First-principles data

With DFT-HSE06, we obtain for a neutral Sb-site vacancy (VSb) in LiMnSb [P4/nmm] (24-atom cell) a computed max. energy gap near E_F of 0.637 eV and a computed E_LUMO − E_HOMO of 0.000 eV. With revPBE0, we obtain for a neutral Al-site vacancy (VAl) (site 1 of 6) in ScGaAl6N8 [Pm] (32-atom cell) (remark: doubtful: the cell, or its vacuum, may be too small for this result) a computed max. energy gap near E_F of 2.590 eV, a computed E_LUMO − E_HOMO of 2.590 eV, a net spin magnetisation per cell of 1 μB and a maximum spin magnetic moment on a single atom of 0.542 μB. With DFT-HSE06, we obtain for InGa2As3 [P-4m2] a computed max. energy gap near E_F of 0.861 eV and a computed E_LUMO − E_HOMO of 0.861 eV. Calculations on an Al atom occupying an In lattice site (AlIn) (6-fold site) in brownmillerite Sr2In2O5 (1 in 8) with DFT-HSE06 yield a computed max. energy gap near E_F of 2.747 eV and a computed E_LUMO − E_HOMO of 2.747 eV.